1. alpha-quartz SiO2 (P3221), S on O's site next to a vacancy of O, charge +1, spin 1/2, about C1 symmetry, nucleus: O with 2 Si at 1.61 Å, 4.64 Å from the atom with the most spin: r²SCAN on HSE06 geometries (remark: this charge is never the stable one) quadrupolar coupling constant χ of oxygen-17 -5.15 MHz, spin density integrated over the atom's Voronoi cell 0.011 electrons